Simulation summary

Task: estimate the r2SCAN meta-GGA result for a Cu–Al defect pair (Cu_i–Al_Si) in elemental silicon (Si) (q = 0, C3v).
Answer: length of the shortest Al–Si bond at the defect center in a supercell of 64 lattice sites with single-k-point sampling 2.355 Å and total magnetic moment (spin contribution) 0 Bohr magnetons